amorphous InGaO_x (In/Ga = 1/2), In atom (with a share of the trapped electrons; neighbours O at 2.12, 2.15, 2.18 and 2.62 Å; nearest metal In at 2.72 Å; 2.85 Å from the defect) at interstitial H (charge -1; as a hydroxyl; nearest metals Ga at 2.4 Å, In at 2.5 Å, In at 2.8 Å, Ga at 2.9 Å and Ga at 3.0 Å) | DFT-r2SCAN (remark: a learned potential made the glass; it may ionize in a larger cell; metals trap two of the electrons, and in HSE06 such forms are almost never as stable as charge +1) | change in s-orbital occupation in the atomic sphere relative to the same atom in the defect-free structure: 0.23
amorphous InGaZnO4 of low density (5.24 g/cm³), In atom (with a share of the trapped electrons; neighbours O at 2.11, 2.12, 2.15 and 2.42 Å; nearest metal Zn at 2.73 Å; 1.71 Å from the defect) at an O vacancy (charge 0; the missing O was bonded to 2 In and 2 Zn; nearest metals In at 1.7 Å, Zn at 1.9 Å, In at 2.1 Å, Zn at 2.1 Å and Ga at 3.4 Å) | DFT-r2SCAN (remark: a learned potential made the glass) | change in s-orbital occupation in the atomic sphere relative to the same atom in the defect-free structure: 0.12
amorphous InZnO_x (In/Zn = 1/1), In atom (with a share of the trapped electrons; neighbours O at 2.05, 2.19 and 2.21 Å; nearest metal Zn at 2.64 Å; 4.04 Å from the defect) at interstitial H (charge -1; as a hydroxyl; nearest metals Zn at 2.4 Å, Zn at 2.6 Å, Zn at 2.7 Å, Zn at 2.7 Å and Zn at 2.9 Å) | DFT-r2SCAN (remark: a learned potential made the glass; it may ionize in a larger cell; metals trap two of the electrons, and in HSE06 such forms are almost never as stable as charge +1; includes a lasting rearrangement of the glass) | change in s-orbital occupation in the atomic sphere relative to the same atom in the defect-free structure: 0.19
amorphous In-Ga-Zn-O (In:Ga:Zn = 3:1:2), In atom (with a share of the trapped electrons; neighbours O at 2.05, 2.10 and 2.23 Å; nearest metal In at 2.82 Å; 4.08 Å from the defect) at an O vacancy holding one H (charge -1; as H on metal; the missing O was bonded to 3 In and 1 Zn; nearest metals Zn at 1.7 Å, In at 2.1 Å, In at 2.4 Å, In at 2.5 Å and In at 3.5 Å) | DFT-r2SCAN (remark: a learned potential made the glass; it may ionize in a larger cell; metals trap two of the electrons, and in HSE06 such forms are almost never as stable as charge +1) | change in s-orbital occupation in the atomic sphere relative to the same atom in the defect-free structure: 0.20